Simulation summary

| compound | symmetry | system | theory | remark | result |
|---|---|---|---|---|---|
| Co3PtNi2 | P3m1 | - | HSE | doubtful: the cell isn't fully relaxed | magnetic moment 1.35 μB per atom |
| In6Al2O | Fm-3m | - | r²SCAN | - | density 6.187 g/cm³; mean distance to the nearest neighbour 2.557 Å; lattice constant a 9.340 Å; mean distance from the In site to its first shell of neighbours 2.344 Å |
| Ga2AlB2N5 | R3m | - | PET-OMAD-S (machine-learned potential) | without LO-TO splitting | highest zone-center phonon 1148 cm⁻¹ |
| NaCaP | P4/nmm | - | PET-OMAD-S (machine-learned potential) | - | volume 27.6 Å³ per atom |
| BeGaAlTe4 | I-4 | +1.6% biaxial strain in the (001) plane, other dimensions held | GW (G₀W₀@PBEsol) | - | computed band gap 1.93 eV |
| Mg2Zn3S4Te | R3m | - | SevenNet-0 (machine-learned potential) | - | elastic constant C44 2.18 GPa; Poisson's ratio (Hill average) 0.423; longitudinal speed of sound in a polycrystal 4.361 km/s; transverse speed of sound in a polycrystal 1.594 km/s; elastic Debye temperature 189.2 K |
| InGaB2As4 | Amm2 | - | HSE | - | volume 19.1 Å³ per atom |
| In2Ga3N3Bi2 | R3m | - | HSE | - | volume 19.0 Å³ per atom |
| Fe7Al2 | P-3m1 | at 9 GPa | MEAM (force field) | - | lowest optical phonon at the zone centre (negative if imaginary) 113.5 cm⁻¹ |
| VRuAgAu | Pmmm | - | DFT-LDA | doubtful | mean Fermi velocity 2.494 10⁵ m/s |
| Rb4Ta3NbO12 | Im-3m | - | SevenNet-0 (machine-learned potential) | - | longitudinal speed of sound in a polycrystal 6.849 km/s; transverse speed of sound in a polycrystal 4.019 km/s; elastic Debye temperature 556.1 K |
| Ga3AlBAs5 | Imm2 | - | PET-MAD-S 1.6 (machine-learned potential) | - | shear modulus (Hill average) 50.44 GPa; Young's modulus (Hill average) 123.3 GPa; Poisson's ratio (Hill average) 0.223; Vickers hardness (empirical estimate) 7.617 GPa; longitudinal speed of sound in a polycrystal 5.342 km/s; transverse speed of sound in a polycrystal 3.192 km/s |
| 2H-vanadium ditelluride | P6_3/mmc | - | DFT-LDA | - | magnetic moment 0.25 μB per atom |
| KAgF2 | P63/mmc | - | vdW-DF-cx | - | volume 16.7 Å³ per atom |
| K6Au2IBr3 | C2 | - | HISS | - | lowest optical phonon at the zone centre (negative if imaginary) 32.00 cm⁻¹ |
| Li2V2SeS5 | P1 | - | r²SCAN | - | highest zone-centre vibration of the computed cell 551.4 cm⁻¹; energy of mixing from LiVSe3 and LiVS3 in the Cm structure -4.098 meV/atom |
| Mg2PbS3 | P-3m1 | +1% biaxial strain in the (0001) plane | GGA-PBEsol | - | energy relative to the unstrained cell 1.438 meV/atom; mean in-plane stress, positive in tension 1.188 GPa |
| Zn2CuAl | Cmmm | - | GGA-PBEsol | - | volume 13.7 Å³ per atom |
| Ta2CoAl3 | R-3m | - | mBEEF | - | density of states within about 0.2 eV of the Fermi level 0.735 states/eV per atom |
| NaCaLuH6 | P-6 | at 10 GPa | r²SCAN | - | volume 9.3 Å³ per atom |
| calcium tungstate | P2/c | - | GW (G₀W₀@HSE06) | - | computed smallest direct gap 6.002 eV |
| Li2MgCdAs2 | P-4m2 | - | TASK | - | hole mass (harmonic mean over directions) 0.304 m_e |
| CuAg3 | Pm-3m | - | EAM (force field) | - | volume 16.0 Å³ per atom |
| Ti2NbAl9 | P-3m1 | - | PET-OMAD-S (machine-learned potential) | - | formation energy -0.34 eV per atom |